Relaxed structures from a DFT study of Mg on Al's site at the Al core of the 30° Shockley partial in AlAs (F-43m)

They can include metastable forms and reference structures, such as a clean host or a free molecule. Learned potentials proposed many of the starting structures, and made any amorphous part.

The defect in the dipole's cell (Al287As288Mg, net moment 1 μB), relaxed in r2SCAN:
576
Lattice="21.4726 -19.6914 0.9582 20.3661 19.6914 -0.876 0 0 16.0645" pbc="T T T"
As 12.513 9.423 -0.383
Al 14.855 10.226 -0.252
Al 28.766 10.238 -0.31
As 17.218 6.141 -0.207
As 24.185 6.132 -0.173
Al 19.542 6.954 -0.172
Al 26.494 6.951 -0.223
As 19.514 9.41 -0.188
As 26.464 9.406 -0.231
Al 21.833 10.225 -0.181
As 14.883 12.681 -0.229
Al 17.21 13.512 -0.153
Al 24.148 13.5 -0.175
As 21.943 2.855 -0.091
Al 17.287 3.688 -0.139
Al 24.252 3.676 -0.112
As 21.835 12.683 -0.146
As 17.304 15.972 -0.05
As 24.173 15.959 -0.1
Al 15.239 0.42 0.038
Al 22.067 0.4 0.032
Al 19.623 16.805 -0.034
As 12.994 -0.458 0.126
Al 26.89 -2.868 0.23
Al 13.014 -2.921 0.28
As 31.703 -3.593 0.352
Al 10.742 -6.305 0.466
Al 31.677 -6.078 0.458
As 10.778 -3.894 0.471
As 8.401 -7.012 0.594
Al 6.103 -2.899 0.712
Al 34.084 -2.833 0.821
As 6.15 -0.426 0.851
Al 3.91 0.446 0.958
As 41.27 -0.419 1.062
Al 38.963 0.412 1.117
As 34.214 -0.371 1.214
As 4.237 2.889 1.207
Al 6.596 3.691 1.272
As 6.654 6.151 1.372
Al 34.543 3.77 1.489
As 34.582 6.216 1.519
As 32.239 3.023 1.641
Al 9.001 6.941 1.552
Al 11.349 10.272 1.603
As 11.44 2.822 1.663
As 13.707 6.141 1.706
Al 29.951 7.014 1.668
As 29.936 9.458 1.681
As 9.597 -0.612 1.757
Al 13.763 3.684 1.782
Al 27.718 3.685 1.842
As 20.708 6.133 1.843
As 27.661 6.145 1.777
Al 23.024 6.948 1.836
Al 16.041 6.952 1.79
As 16.027 9.407 1.766
As 22.993 9.405 1.823
Al 18.352 10.229 1.82
Al 25.306 10.22 1.786
As 25.3 12.676 1.815
As 30.085 -0.429 1.936
As 18.459 2.86 1.891
As 25.417 2.859 1.9
Al 20.776 3.677 1.906
As 18.369 12.688 1.855
Al 20.69 13.509 1.873
Al 23.067 16.805 1.939
As 23.253 -0.422 2.043
Al 25.558 0.402 2.016
As 20.754 15.97 1.965
As 16.306 -0.413 2.101
Al 11.786 0.408 2.054
Al 18.61 0.409 2.055
As 18.759 -16.815 2.208
Al 21.074 -15.986 2.169
As 21.143 -13.524 2.247
Al 21.136 -6.148 2.25
As 21.073 -3.691 2.181
Al 16.435 -2.869 2.209
Al 23.389 -2.877 2.186
Al 16.528 -12.683 2.31
Al 23.466 -12.706 2.255
As 16.53 -10.228 2.334
As 23.491 -10.245 2.281
Al 18.844 -9.418 2.286
Al 25.819 -9.43 2.323
As 18.819 -6.961 2.268
As 25.811 -6.969 2.294
As 14.137 -3.703 2.308
As 28.097 -3.689 2.267
Al 30.427 -2.841 2.29
Al 32.223 0.665 2.299
Al 14.179 -6.162 2.351
Al 28.141 -6.149 2.36
Al 9.565 -3.013 2.397
As 30.497 -10.273 2.464
Al 11.892 -9.446 2.467
As 11.878 -6.999 2.498
As 32.842 -6.941 2.504
Al 7.24 -6.205 2.615
Al 35.191 -6.157 2.719
As 7.256 -3.754 2.669
Al 7.5 0.419 2.737
As 35.245 -3.695 2.827
Al 37.6 -2.889 2.91
As 2.84 -0.421 2.974
Al 0.546 0.42 3.029
As 37.817 -0.429 3.113
Al 35.516 0.375 3.205
As 7.819 2.828 3.265
As 35.665 2.86 3.446
Al 33.429 7.007 3.546
Al 10.188 3.596 3.604
As 10.182 6.079 3.589
As 12.514 9.419 3.636
Al 31.142 3.824 3.684
As 31.102 6.258 3.669
Al 12.512 6.944 3.691
Al 28.778 10.246 3.705
As 14.943 2.858 3.83
As 28.889 2.858 3.834
As 17.215 6.127 3.81
As 24.192 6.136 3.843
Al 19.539 6.948 3.845
Al 26.501 6.959 3.789
As 19.518 9.406 3.828
As 26.471 9.416 3.784
Al 14.851 10.232 3.759
Al 21.837 10.226 3.835
As 14.873 12.695 3.781
Al 24.165 13.51 3.84
As 21.949 2.858 3.924
Al 17.277 3.672 3.881
Al 24.256 3.678 3.902
As 21.85 12.687 3.868
Al 17.205 13.509 3.864
As 24.227 15.975 3.915
Al 22.098 0.404 4.042
Al 28.997 0.38 3.982
As 17.265 15.971 3.961
Al 19.594 16.802 3.979
As 19.798 -0.418 4.057
As 26.693 -0.423 4.054
Al 15.083 0.411 4.076
As 22.222 -16.809 4.171
Al 17.602 -15.991 4.23
Al 24.552 -15.981 4.18
As 17.602 -3.694 4.213
As 24.573 -3.697 4.211
Al 19.908 -2.873 4.179
Al 26.898 -2.873 4.243
As 12.746 -0.426 4.19
As 17.668 -13.526 4.301
As 24.627 -13.521 4.265
Al 19.984 -12.704 4.263
Al 26.961 -12.705 4.329
As 20 -10.242 4.291
As 26.996 -10.24 4.344
Al 22.321 -9.426 4.286
As 15.351 -6.971 4.343
As 22.304 -6.966 4.265
Al 24.63 -6.155 4.288
Al 17.66 -6.15 4.278
Al 12.956 -2.88 4.301
As 13.067 -10.245 4.445
Al 15.374 -9.424 4.354
Al 29.333 -9.422 4.448
As 29.346 -6.945 4.393
As 31.705 -3.587 4.372
Al 10.687 -6.144 4.49
Al 31.679 -6.078 4.48
As 10.644 -3.654 4.502
As 8.394 -6.992 4.611
Al 6.179 -2.897 4.723
Al 34.087 -2.857 4.823
As 6.436 -0.43 4.817
Al 4.093 0.415 4.943
Al 32.284 0.665 4.898
As 41.215 -0.423 5.094
Al 38.919 0.412 5.162
As 4.267 2.872 5.213
As 34.422 -0.442 5.254
Al 6.614 3.679 5.271
As 6.663 6.143 5.376
Al 34.572 3.76 5.476
As 34.593 6.208 5.532
Al 9.004 6.939 5.561
Al 11.348 10.27 5.62
As 11.395 2.791 5.704
As 32.285 2.997 5.664
As 13.694 6.12 5.726
Al 29.95 7.013 5.695
As 29.936 9.457 5.702
Al 13.739 3.657 5.808
Al 27.717 3.686 5.825
As 27.659 6.146 5.79
Al 16.033 6.939 5.801
Al 23.024 6.947 5.849
As 16.024 9.395 5.77
As 22.991 9.403 5.84
Al 18.35 10.223 5.832
Al 25.304 10.216 5.801
As 25.294 12.67 5.837
As 18.463 2.861 5.906
As 25.416 2.858 5.914
Al 20.779 3.677 5.92
As 20.708 6.133 5.859
As 18.372 12.682 5.864
Al 20.692 13.507 5.882
Al 23.071 16.809 5.935
As 30.284 -0.365 5.983
Al 18.623 0.409 6.038
Al 25.545 0.402 6.048
As 20.758 15.969 5.96
As 16.325 -0.419 6.054
As 23.243 -0.423 6.074
As 18.746 -16.815 6.224
Al 21.064 -15.984 6.187
As 21.069 -3.692 6.199
Al 16.436 -2.874 6.209
Al 23.384 -2.878 6.196
As 21.139 -13.523 6.263
Al 16.534 -12.683 6.324
Al 23.461 -12.699 6.272
As 23.491 -10.238 6.297
Al 18.845 -9.418 6.304
Al 25.821 -9.423 6.342
As 18.818 -6.961 6.289
As 25.818 -6.96 6.309
Al 21.135 -6.149 6.267
As 14.138 -3.711 6.286
As 28.121 -3.669 6.278
Al 30.455 -2.805 6.316
Al 11.655 0.393 6.272
As 16.531 -10.228 6.355
As 11.88 -7.003 6.444
Al 14.183 -6.168 6.351
Al 28.151 -6.135 6.377
As 30.497 -10.276 6.479
Al 11.89 -9.449 6.45
As 32.838 -6.943 6.524
Al 7.234 -6.215 6.643
Al 9.537 -3.009 6.636
Al 35.186 -6.165 6.746
As 7.233 -3.769 6.725
As 35.23 -3.702 6.832
Al 37.583 -2.887 6.939
As 2.871 -0.414 6.92
Al 0.57 0.42 7.003
Al 7.366 0.442 6.96
As 37.774 -0.423 7.174
As 9.539 -0.603 7.257
Al 35.482 0.44 7.285
As 7.779 2.861 7.302
As 35.669 2.898 7.47
Al 10.164 3.612 7.634
As 10.172 6.088 7.607
Al 33.427 7.014 7.553
Al 31.126 3.754 7.674
As 31.117 6.206 7.68
Al 12.507 6.945 7.707
As 12.513 9.416 7.651
Al 28.765 10.239 7.72
As 14.965 2.861 7.843
As 28.86 2.885 7.846
As 17.217 6.141 7.827
Al 26.493 6.95 7.803
As 19.513 9.41 7.846
As 26.463 9.405 7.8
Al 14.856 10.215 7.766
As 14.887 12.665 7.782
Al 29.057 0.439 7.948
As 21.944 2.855 7.941
Al 17.286 3.688 7.894
Al 24.253 3.676 7.915
As 24.184 6.132 7.859
Al 19.54 6.954 7.86
Al 21.832 10.225 7.852
As 21.835 12.683 7.887
Al 17.211 13.507 7.873
Al 24.147 13.5 7.857
As 24.173 15.959 7.934
As 17.297 15.967 7.959
Al 19.619 16.801 7.985
As 19.76 -0.416 8.079
As 26.752 -0.413 8.052
Al 15.238 0.42 8.07
Al 22.069 0.4 8.062
As 22.23 -16.811 8.177
Al 24.561 -15.984 8.183
As 17.587 -3.688 8.231
As 24.566 -3.693 8.218
Al 19.898 -2.871 8.195
Al 26.886 -2.871 8.239
As 12.993 -0.458 8.158
Al 17.616 -15.985 8.255
As 17.672 -13.522 8.32
As 24.629 -13.524 8.272
Al 19.986 -12.702 8.281
Al 26.965 -12.717 8.338
As 20.003 -10.242 8.307
Al 22.323 -9.425 8.303
As 22.307 -6.966 8.28
Al 24.63 -6.152 8.301
Al 17.649 -6.146 8.295
Al 13.014 -2.92 8.313
As 26.995 -10.25 8.358
Al 15.363 -9.42 8.369
As 15.336 -6.963 8.362
As 29.34 -6.952 8.41
As 31.685 -3.597 8.399
As 13.047 -10.224 8.459
Al 29.33 -9.429 8.465
Al 10.742 -6.304 8.498
Al 31.673 -6.086 8.505
As 10.778 -3.894 8.504
As 8.4 -7.011 8.627
Al 6.103 -2.899 8.745
Al 34.069 -2.879 8.853
As 6.15 -0.426 8.884
Al 3.909 0.444 8.991
As 41.279 -0.424 9.098
Al 38.976 0.407 9.169
As 4.236 2.887 9.239
As 34.268 -0.409 9.261
Al 6.595 3.688 9.304
As 6.652 6.147 9.404
Al 34.575 3.772 9.505
As 34.586 6.215 9.543
Al 8.999 6.937 9.584
Al 11.346 10.27 9.635
As 11.44 2.822 9.696
As 32.259 3.031 9.702
As 13.706 6.142 9.739
Al 29.948 7.016 9.689
As 29.936 9.459 9.71
As 9.597 -0.611 9.789
Al 13.763 3.684 9.815
As 27.659 6.15 9.806
Al 16.039 6.958 9.822
As 16.021 9.414 9.798
Al 25.304 10.22 9.816
As 25.298 12.676 9.848
As 18.457 2.861 9.924
As 25.414 2.858 9.929
Al 20.774 3.678 9.937
Al 27.709 3.692 9.861
As 20.706 6.134 9.876
Al 23.022 6.95 9.867
As 22.991 9.406 9.856
Al 18.348 10.232 9.852
As 18.363 12.691 9.888
Al 20.684 13.51 9.905
As 30.117 -0.434 10.026
Al 25.562 0.402 10.041
As 20.743 15.97 9.992
Al 23.059 16.803 9.97
As 16.304 -0.413 10.133
As 23.256 -0.422 10.072
Al 11.786 0.408 10.086
Al 18.608 0.41 10.086
As 18.765 -16.818 10.24
Al 21.078 -15.987 10.201
As 21.074 -3.691 10.211
Al 16.436 -2.869 10.241
Al 23.391 -2.877 10.212
Al 32.269 0.654 10.166
As 21.143 -13.526 10.279
Al 16.533 -12.682 10.34
Al 23.465 -12.708 10.286
As 23.487 -10.248 10.313
Al 18.845 -9.418 10.317
As 18.82 -6.961 10.299
As 25.801 -6.974 10.324
Al 21.137 -6.148 10.281
As 14.138 -3.703 10.34
As 28.052 -3.694 10.279
Al 30.38 -2.887 10.341
As 16.53 -10.228 10.364
Al 25.814 -9.435 10.355
Al 14.179 -6.162 10.383
Al 28.13 -6.156 10.392
Al 9.564 -3.012 10.43
As 30.494 -10.28 10.497
Al 11.892 -9.446 10.498
As 11.878 -6.999 10.53
As 32.842 -6.949 10.539
Al 7.238 -6.204 10.646
Al 35.202 -6.165 10.728
As 7.255 -3.753 10.702
As 35.272 -3.746 10.781
Al 7.5 0.418 10.77
Al 37.578 -2.915 10.922
As 2.842 -0.423 11.008
Al 0.548 0.417 11.067
As 37.814 -0.445 11.15
Al 35.539 0.418 11.261
As 7.819 2.827 11.298
As 35.69 2.893 11.47
Al 10.188 3.597 11.637
As 10.182 6.079 11.622
Al 33.435 7.006 11.574
Al 31.105 3.847 11.71
As 31.1 6.272 11.695
Al 12.511 6.948 11.724
As 12.513 9.421 11.669
Al 28.776 10.249 11.734
As 17.212 6.133 11.844
Al 26.497 6.963 11.818
As 26.469 9.418 11.815
Al 14.847 10.246 11.795
As 14.863 12.707 11.819
As 14.943 2.859 11.863
As 28.864 2.875 11.866
Al 17.276 3.677 11.914
Al 24.251 3.68 11.93
As 24.189 6.137 11.873
Al 19.537 6.952 11.878
As 19.514 9.41 11.861
Al 21.834 10.228 11.868
As 21.846 12.689 11.902
Al 17.194 13.518 11.897
Al 24.161 13.51 11.872
As 24.22 15.975 11.947
Al 28.971 0.408 12.028
As 21.946 2.858 11.953
As 17.252 15.977 11.993
Al 19.58 16.799 12.01
As 19.794 -0.419 12.086
As 26.685 -0.426 12.085
Al 15.083 0.412 12.108
Al 22.093 0.403 12.069
As 22.221 -16.813 12.205
Al 24.55 -15.985 12.213
As 17.605 -3.694 12.245
As 24.564 -3.698 12.244
Al 19.911 -2.874 12.211
As 12.746 -0.425 12.223
Al 17.625 -15.976 12.263
As 17.674 -13.514 12.334
As 24.622 -13.527 12.298
Al 19.989 -12.698 12.296
As 20.001 -10.238 12.323
Al 22.322 -9.425 12.318
As 22.302 -6.966 12.298
Al 24.627 -6.156 12.321
Al 17.661 -6.15 12.31
Al 12.956 -2.879 12.333
Al 26.887 -2.88 12.276
Al 26.955 -12.715 12.361
As 26.983 -10.254 12.376
Al 15.375 -9.423 12.385
As 15.352 -6.971 12.375
As 29.318 -6.977 12.424
As 31.577 -3.645 12.362
As 13.067 -10.246 12.475
Al 29.317 -9.441 12.481
Al 10.687 -6.144 12.522
Al 31.637 -6.092 12.5
As 10.644 -3.654 12.534
As 8.393 -6.99 12.642
Al 6.174 -2.897 12.756
As 6.436 -0.431 12.85
Mg 34.02 -2.885 12.851
Al 4.094 0.414 12.977
As 41.21 -0.425 13.128
Al 32.263 0.697 13.148
Al 38.912 0.408 13.2
As 4.267 2.871 13.247
As 34.4 -0.356 13.273
Al 6.614 3.679 13.304
As 6.664 6.142 13.409
Al 34.584 3.765 13.507
As 34.59 6.212 13.564
Al 9.005 6.941 13.594
Al 11.349 10.285 13.649
As 11.396 2.792 13.737
As 32.262 3.054 13.684
Al 29.943 7.023 13.726
As 29.934 9.465 13.731
Al 13.74 3.659 13.841
As 13.694 6.123 13.759
As 27.653 6.155 13.821
Al 16.031 6.948 13.836
As 16.019 9.407 13.809
Al 25.304 10.216 13.834
As 18.463 2.861 13.937
As 25.404 2.859 13.944
Al 27.698 3.698 13.866
As 20.708 6.133 13.891
Al 23.024 6.948 13.882
As 22.991 9.404 13.872
Al 18.346 10.229 13.866
As 18.365 12.688 13.898
As 25.293 12.67 13.869
Al 20.687 13.51 13.917
As 30.239 -0.385 14.013
Al 20.779 3.678 13.952
As 20.748 15.971 13.995
Al 23.064 16.809 13.969
As 16.325 -0.419 14.086
As 23.229 -0.425 14.101
Al 18.623 0.409 14.07
Al 25.525 0.402 14.076
Al 21.064 -15.985 14.222
As 21.07 -3.693 14.234
Al 16.437 -2.875 14.241
Al 23.386 -2.879 14.235
As 18.746 -16.816 14.261
As 21.138 -13.523 14.297
Al 23.461 -12.7 14.305
As 23.488 -10.24 14.33
Al 18.845 -9.417 14.337
As 18.818 -6.96 14.322
As 25.811 -6.964 14.344
Al 21.135 -6.15 14.301
As 14.139 -3.711 14.317
As 28.09 -3.673 14.324
Al 30.429 -2.848 14.325
Al 11.656 0.394 14.305
Al 16.534 -12.679 14.358
As 16.53 -10.226 14.387
Al 25.817 -9.426 14.374
Al 14.184 -6.168 14.383
Al 28.143 -6.141 14.408
As 30.499 -10.275 14.51
Al 11.892 -9.45 14.482
As 11.881 -7.004 14.476
As 32.842 -6.929 14.545
Al 7.233 -6.216 14.675
Al 9.536 -3.009 14.667
Al 35.194 -6.125 14.796
As 7.232 -3.769 14.756
As 35.282 -3.694 14.946
Al 37.583 -2.892 14.996
As 2.87 -0.415 14.952
Al 0.569 0.419 15.034
Al 7.367 0.443 14.993
As 37.738 -0.414 15.198
As 9.54 -0.603 15.289
Al 35.446 0.494 15.321
As 7.78 2.862 15.335
As 35.667 2.936 15.52
As 10.174 6.091 15.64
Al 33.426 7.013 15.592
Al 10.165 3.614 15.667
Al 31.102 3.778 15.724
As 31.108 6.225 15.708
Al 12.508 6.95 15.739
As 14.966 2.861 15.876
As 28.844 2.887 15.873
Al 29.012 0.438 15.98
As 19.758 -0.416 16.111
As 26.718 -0.415 16.075
As 22.23 -16.811 16.211
Al 24.56 -15.983 16.216
Al 19.897 -2.871 16.229
Al 17.616 -15.972 16.288
As 24.63 -13.523 16.305
Al 19.988 -12.697 16.314
As 20.004 -10.238 16.34
Al 22.324 -9.423 16.337
As 22.307 -6.965 16.315
Al 24.631 -6.151 16.337
Al 17.649 -6.146 16.328
As 17.586 -3.688 16.264
As 24.569 -3.693 16.262
As 17.674 -13.512 16.353
Al 26.966 -12.716 16.37
As 26.996 -10.249 16.39
Al 15.363 -9.419 16.403
As 15.336 -6.962 16.395
As 29.343 -6.949 16.441
As 13.047 -10.224 16.492
Al 29.332 -9.425 16.493
